Computed values

TiBa3O5 (space group P4/ncc) was studied in r2SCAN+U, where its K0 equals 56 GPa. Sr14K2Ge3Te9 (space group P1) was studied in r2SCAN+rVV10, where its K0 equals 32 GPa. SnTbGe (space group Cmcm) was studied in r2SCAN, where its K0 equals 72 GPa. Within r2SCAN, β-MnB is found to have a K0 of 271 GPa. Sr4Te3 (space group R-3m) was studied in r2SCAN, where its K0 equals 27 GPa. Within r2SCAN, Zr5Au2N4 (space group P-3m1) is found to have a K0 of 191 GPa. Within r2SCAN+rVV10, ReCuAgCl6 (space group R3) is found to have a K0 of 36 GPa. In3ScTl4S8 (space group Cc) was studied in r2SCAN, where its K0 equals 28 GPa.